At the r²SCAN+rVV10 level, Ga3AlN4 in Pm shows a K0 of 204 GPa. According to r²SCAN+rVV10, face-centered cubic Al(100)/half-Heusler TaRuSb(110), coincidence cell 2 (remark: this method failed a lab check: work of separation) has a W_sep of 2.69 J m⁻². At the r²SCAN+rVV10 with HSE06 band edges level, cubic In₂O₃(100) on tetragonal Ba₄Sb₂O(001) shows a barrier height for holes going from In₂O₃ to Ba₄Sb₂O of -3.03 eV and a barrier height for electrons going from Ba₄Sb₂O to In₂O₃ of -1.38 eV. At the r²SCAN+rVV10 level, 3C-Ag(100)/PbFCl-type NdSF(001) shows a smallest cross-interface atomic separation of 2.75 Å and an interface dipole potential step ΔV of -0.476 eV. According to r²SCAN, Zr₂Ge in I4/mcm has an ε_misfit (best symmetry-preserving match on diamond(001)) of 24.5 %, a minimal coincident interface area with diamond(001) within 2% mismatch of 184 Å², a lattice mismatch strain with (001) diamond for the best simple match that retains symmetry of 24.5 % and a film strain on (001) diamond in the best-matching simple epitaxial relationship of 6.9 %. According to r²SCAN with HSE06 band edges, Hf₃Si on top of a-HfO₂ (remark: a learned potential made the glass; doubtful) has a hole injection barrier of 4.37 eV. At the r²SCAN+rVV10 level, hexagonal Ti₂AlC(0001)/cubic InP(111)B (remark: this method failed a lab check: work of separation) shows a W_sep of 3.92 J m⁻². According to r²SCAN+rVV10 with HSE06 band edges, rutile-type IrO₂(100) on top of tetragonal BaTe₃(100) (remark: this method failed a lab check: a barrier's change between two metals on one substrate) has an electron injection barrier of 0.979 eV and a hole injection barrier of 0.403 eV. At the r²SCAN+rVV10 level, cubic ZrMo₂(110)/orthorhombic Sb₂S₃(100), coincidence cell 2 shows a smallest cross-interface atomic separation of 2.37 Å and an interface dipole potential step ΔV of -0.505 eV. According to r²SCAN+rVV10 with HSE06 band edges, orthorhombic Sc₂Se₃(001) on cubic Si(111), coincidence cell 3 has a barrier height for holes going from Sc₂Se₃ to Si of -0.250 eV and a barrier height for electrons going from Si to Sc₂Se₃ of -0.117 eV. At the r²SCAN+rVV10 with HSE06 band edges level, Aem2 Bi2TeO5(100) on F-43m GaAs(100), fit 2 shows a barrier height for holes going from Bi₂TeO₅ to GaAs of -2.38 eV and a barrier height for electrons going from GaAs to Bi₂TeO₅ of -0.603 eV. At the r²SCAN+rVV10 level, face-centered cubic Pt(111)/α-SeO₂(100) shows a smallest cross-interface atomic separation of 2.10 Å and an interface dipole potential step ΔV of 0.586 eV.